Au4MnHf [C2/m] was studied in r2SCAN+rVV10, where its mean density of states in a window of roughly ±0.2 eV centred on EF equals 0.312 states/eV per atom, its spin polarisation near the Fermi level equals 23.42 % and its largest on-site spin moment equals 4.336 Bohr magnetons. InTi2N [R-3m] was studied in AM05, where its mean density of states in a window of roughly ±0.2 eV centred on EF equals 0.597 states/eV per atom, its mean magnitude of the group velocity on the Fermi surface equals 2.521 10⁵ m/s and its total energy with respect to the P63/mmc structure equals 35.63 meV per atom. PdTe2 [P-3m1] (+2% uniaxial strain along [11-20], other dimensions held) was studied in MS1, where its mean density of states in a window of roughly ±0.2 eV centred on EF equals 0.461 states/eV per atom, its mean magnitude of the group velocity on the Fermi surface equals 6.598 10⁵ m/s, its total energy per atom referenced to zero strain equals 3.565 meV per atom and its σ_uniaxial (tensile > 0) equals 2.476 GPa. Within DFT-r2SCAN, AlRhIrTi [I-4m2] is found to have a mean density of states in a window of roughly ±0.2 eV centred on EF of 0.253 states/eV per atom and a mean magnitude of the group velocity on the Fermi surface of 6.501 10⁵ m/s.